Calculated properties

## Zn$_{10}$Rh$_{18}$FeB$_{8}$ [P4/mbm]
r2SCAN results
formation energy per atom: -0.5 eV per atom

## Ga$_{2}$Ag$_{2}$TeSe$_{3}$ [C2]
r²SCAN+rVV10 results
4d orbital population per Ag atom (occupied states): 9.9
Ag 4d-band center vs. VBM (occupied states): -3.47 eV
4s orbital population per Ga atom (occupied states): 1.1
Ga 4s-band center vs. VBM (occupied states): -7.49 eV
4p orbital population per Ga atom (occupied states): 1.8
5s orbital population per Te atom (occupied states): 1.7

## Sc2IrAl3 [R-3m]
r2SCAN results
unscreened plasma frequency: 4.28 eV
v$_{F}$,rms: 4.50 ×10⁵ m/s
ρ$_{0λ}$ product: 12.8 ×10⁻¹⁶ Ω m²
smallest principal plasma frequency: 4.18 eV
largest principal value of ω$_{p}$: 4.48 eV
ρλ product along the best axis: 11.1 ×10⁻¹⁶ Ω m²

## NiCu5Al2 [Pbam]
r2SCAN results
distance between the nearest nickel and aluminum atoms: 2.48 Å
distance between the nearest copper and aluminum atoms: 2.52 Å
shortest Cu–Cu bond length: 2.54 Å

## Pd$_{2}$PTe$_{2}$ [P6$_{3}$/mmc]
r²SCAN+rVV10 results
5p orbital population per Te atom (occupied states): 4.1
normalized first moment of the occupied Te 5p projected density of states about E$_{F}$: -3.61 eV

## NpSrN$_{3}$ [C2/m]
r2SCAN results
distance between the nearest neptunium and nitrogen atoms: 1.86 Å
distance between the nearest strontium and nitrogen atoms: 2.69 Å

## BaPdAlSi2 [I-4m2]
r2SCAN results
mean interband ε″ (800–2500 nm): 17

## ordered ZnGa$_{1.5}$Al$_{0.5}$ [Cmmm]
r2SCAN results
volume-normalised absorption cross-section of a small spherical particle in water over 400–700 nm: 3.6 μm²/μm³
volume-normalised absorption cross-section of a small spherical particle in water over 700–1350 nm: 1.0 μm²/μm³